- willemite-II Si3N4, +1.12% shear deformation between [001] and [110]: HSE06@PBE calculated VBM–CBM gap 5.45 eV; vs lab value: unstrained Si3N4 (amorphous): band gap 5.0 eV (stoichiometric)
- hexagonal Cd3B2Sn3C2 (P-6m2), under biaxial strain of +1.6% in the (0001) plane, other dimensions fixed: SevenNet-l3i5 (machine-learned potential) strain energy 5.585 meV/atom, average in-plane normal stress (+ tensile, − compressive) 2.985 GPa
- GeSSe, 2D sheet, at the lattice parameters of SnSSe: GGA-PBEsol mean distance to the closest neighbouring atom 2.543 Å, vertical height h between the lowest and highest atoms 2.758 Å, mean distance d_avg of the 6 nearest atoms from the Ge site 2.555 Å
- nitratine (NaNO3), biaxially strained by +0.75% in the (0001) plane: rSCAN calculated lowest direct bandgap 3.776 eV
- Re2CoGa (Fm-3m): GGA-PBE (remark: doubtful) average electron speed at the Fermi level 2.342 10⁵ m/s
- trigonal ordered MoS0.5SeTe0.5 (P3m1), ordered, space group P3m1, 8% unlike pairs: LDA calculated VBM–CBM gap 0.56 eV
- monoclinic ordered Mg0.4Zn0.6O (Cm), uniaxial [100] strain of +0.5%: rigid-ion Morse (force field) strain energy 0.130 meV/atom, uniaxial tensile stress (negative in compression) 0.707 GPa
- trigonal ordered Ga0.5Al0.5Sb (P3m1): revPBE volume 30.7 Å^3/atom